DFT results

With r²SCAN, we obtain for the (01-12) surface of Nb2O3 (space group R-3c) a surface energy γ of 0.93 J/m2. With r²SCAN, we obtain for the (100) face of W3Al (space group #223) a surface energy γ of 3.22 J/m2. Calculations on the (001) surface of Fe3CoAl6 (space group P4/mmm) with r²SCAN yield a surface energy γ of 1.56 J/m2. Calculations on the (021) face of HgSnSe (space group #67) with r²SCAN+rVV10 yield a surface energy γ of 0.36 J/m2. Calculations on the (11-20) surface of Fe3Co4B3 (space group P63mc) with r²SCAN yield a surface energy γ of 2.72 J/m2. Calculations on the (01-15) surface of Nb15Al3Sn2 (space group R-3) with r²SCAN yield a surface energy γ of 2.12 J/m2. Calculations on the (110) surface of Co2MnAl (space group Fm-3m) with r²SCAN yield a surface energy γ of 2.36 J/m2. With r²SCAN, we obtain for the (01-18) face of Co4Si7 (space group #166) (NSP calculation) a surface energy γ of 1.76 J/m2. Calculations on the (100) face of Bi2Po2Te (space group #62) with r²SCAN+rVV10 yield a surface energy γ of 0.20 J/m2. Calculations on the (101) face of NaCaSb (space group #129) with r²SCAN yield a surface energy γ of 0.54 J/m2. Calculations on the (0001) face of MnIr4Ge (space group #164) with r²SCAN yield a surface energy γ of 1.02 J/m2. With GGA-PBEsol, we obtain for the (111) face of FeCoB (space group #69) a surface energy γ of 3.11 J/m2. With r²SCAN+rVV10, we obtain for the (10-10) face of TlBiSe2 (space group #194) a surface energy γ of 0.44 J/m2. Calculations on the (20-21) face of Nb2W3Mo4 (space group #164) with r²SCAN yield a surface energy γ of 3.43 J/m2. With r²SCAN, we obtain for the (11-20) face of ordered Sc0.25In0.75N (space group #186) a surface energy γ of 1.58 J/m2. With r²SCAN, we obtain for the (11-21) surface of NaSrP (space group P-62m) (remark: may be polar) a surface energy γ of 0.73 J/m2. Calculations on the (0001) surface of Zr3O (space group R-3) with r²SCAN yield a surface energy γ of 1.56 J/m2. With r²SCAN, we obtain for the (101) face of Ba4Mn2TaSbO11F (space group #109) (remark: may be polar) a surface energy γ of 1.03 J/m2. Calculations on the (112) face of NaBaAlWO6 (space group #131) with r²SCAN yield a surface energy γ of 1.00 J/m2. With r²SCAN, we obtain for the (001) face of La2FeTiAsN3 (space group #129) (remark: may be polar) a surface energy γ of 1.37 J/m2. With r²SCAN, we obtain for the (11-23) face of Mn3CoSi4 (space group #146) a surface energy γ of 1.82 J/m2. With r²SCAN, we obtain for the (001) face of monoclinic GeO2 (space group #14) a surface energy γ of 1.43 J/m2. Calculations on the (100) face of CaMgCu4 (space group #216) with r²SCAN yield a surface energy γ of 1.16 J/m2. With r²SCAN+rVV10, we obtain for the (100) face of MoO2Cl (space group #8) a surface energy γ of 0.13 J/m2.